Computed values

Within r2SCAN+rVV10//rev-vdW-DF2, the CH2C(O)CHC(O)O* + O* → CHC(O)CHC(O)O* + OH* step on the (100) surface of Rh (remark: the same calculation in rev-vdW-DF2 missed its lab check) is found to have an activation barrier with respect to the separately adsorbed reactants of 1.46 eV.
atomic Si adsorbed on Ni/Si-terminated NiSi(111) precovered with 2.6 Si per nm² (1.16 nm² of surface per periodic cell) was studied in r2SCAN+rVV10//rev-vdW-DF2 (remark: the same calculation in rev-vdW-DF2 missed its lab check on clean surfaces), where its E_form using SiH4 gas and H2 gas as references equals 0.36 eV and its ΔE_ads relative to the clean surface (positive = weaker adsorption) equals 1.15 eV.
the bond-breaking step CH3CH2I* → C2H5* + I* on chlorine-precovered molybdenum (110), 8.9 Cl nm⁻² (1.12 nm² of surface per periodic cell) was studied in rev-vdW-DF2 (remark: this method missed its lab check on clean surfaces' barriers; the barrier may be too high, as the path starts above the reactants' lowest state; the saddle is mainly another motion than the bond's breaking; it binds differently on the clean surface), where its difference in gas-referenced transition-state energy between the covered and clean surfaces (covered − clean) equals 2.30 eV.
zinc interstitial in amorphous La2O3 (+2 charge state, average over supercells) was studied in r²SCAN (remark: a learned potential made the glass), where its Bader charge of Zn at the transition state of migration equals 1.17 e, its total magnetization at the diffusion saddle point equals 0.0 Bohr magnetons, its NN distance of Zn (migration transition state, TS) equals 1.86 Å and its saddle-point strain energy of the amorphous network during migration equals 3.12 eV.
Within PBE0-D3(BJ)/SMD//B3LYP-D4, the aqueous Al–P oxidation reaction between Br2 and the AlCl2(H2O)–PH2 molecular cluster model of AlP (extra explicit H2O: 3, etchant: 1 mol/L, reaction type: multistep oxidation) (remark: this method missed its lab check; rough, as its top isn't a saddle; the metal has fewer neighbors than in many solids, so may react far more easily than its film; the metal may hold too few waters; ωB97M-V's barriers on metals are below measured ones) is found to have a maximum Gibbs energy rise from the reactants or any minimum to a later transition state at 25 °C of 8.6 kJ/mol and a log10 of the Eyring rate constant per bond (s⁻¹) at 25 °C and 1 M etchant of 11.3.
Within r²SCAN, an In atom (bonded to 5 O; 2.54 Å from the defect) at interstitial H (charge -1; as a hydroxyl; nearest metals In at 2.5 Å, In at 2.6 Å, In at 2.7 Å, Ga at 2.8 Å and Ga at 3.1 Å) in amorphous oxide of In and Ga in the atomic ratio 2:1 (remark: not checked against measurements; a learned potential made the glass; metals trap two of the electrons, and in HSE06 such forms are almost never as stable as charge +1; includes a lasting rearrangement of the glass; without the cell's charged background, about 0.2 eV higher per unit of positive charge; with the core hole its sign may differ) is found to have a ΔE_B(In 1s, initial state) with respect to the pristine-film In average of 0.51 eV and an initial-state In 1s core-level shift (CLS) from the same atom's binding energy in the pristine structure of 0.44 eV.
Al on Si's site near the interface of SiO2 on the polar faces of Al0.25Ga0.75N (5.7 Å into the amorphous SiO2 from interface 2, the N face, (000-1), of Al0.25Ga0.75N against SiO2, at a site bonded to 4 O, Fermi level at the VBM of Al0.25Ga0.75N, against fcc Al and Si) was studied in HSE06 (remark: one site in one model; includes a wider rearrangement of the stack; not converged with the cell's size; a hybrid's energy for a metal is a doubtful reference; not checked against measurements), where its ΔE_f, charge state +2 equals 1.35 eV.
The etch step (*C)3Si• + CH2F2(g) → (*C)3SiF + CH2F(g) (the dangling bond taking F from CH2F2) on 4H-SiC(0001), with one H on each top Si atom (0.98 nm² cell) was studied in HSE06-D3(BJ)//r2SCAN+rVV10 (remark: on the hexagonally stacked one of this polytype's two terraces), where its calculated E_g of the thin slab before reaction, surface states included equals 2.21 eV, its HOMO level of the slab before the etch step (E_vac = 0) equals -5.63 eV, its LUMO level of the slab before the etch step (E_vac = 0) equals -3.42 eV, its calculated band gap of the thin slab at the transition state, including surface states equals 1.00 eV, its calculated HOMO–LUMO gap of the thin slab after the step (including surface states, any gaseous product removed) equals 3.42 eV and its highest occupied orbital energy ε_HOMO of the slab relative to E_vac (post-step, any volatile product removed) equals -6.71 eV.
V_O near the orthorhombic Hf0.5Zr0.5O2(100)/amorphous Al2O3 interface (0.8 Å into the orthorhombic Hf0.5Zr0.5O2 from interface 1, total charge 0, reaction: the O vacancy + H2 → 2 H on its cations) was studied in RPBE (remark: one path at one site in one model; the bonds that change differ from those named; a carrier stays in the bands, so the reacting atoms have another charge; not checked against measurements), where its activation energy of the reverse reaction equals 0.60 eV.
Within rev-vdW-DF2, Al(EtCp)(CH3) adsorbed on Al/Ru-terminated RuAl(110) (remark: an adsorbate's ring lies on the surface, and has nearly left its metal; some starts fell apart, so it may be short-lived) is found to have a q_Bader(ads) of 0.08 e, a work-function difference between the surface with and without the adsorbate, one adsorbate per 1.01 nm² of -0.67 eV and an upper end of the adsorbate's harmonic vibrational spectrum of 3077 cm^-1.
Co(CH3N(CH3)CH2CHN(CH3)CH3) adsorbed on Co/Si-terminated CoSi2(110) was studied in r2SCAN+rVV10//rev-vdW-DF2 (remark: the same calculation in rev-vdW-DF2 missed its lab check), where its ΔE_form (ref. Co(s), CH4(g), NH3(g), H2(g)) equals 4.13 eV.
Within r2SCAN+rVV10, an α-In2Se3-type monolayer of AlGaTe3 (Te-Al-Te-Ga-Te from the bottom) (relaxed from a polar start, fourfold metal below and sixfold above) (remark: not checked against measurements; the polar form is unstable; another form is lower than the polar one) is found to have a calculated band gap E_g of 0.39 eV.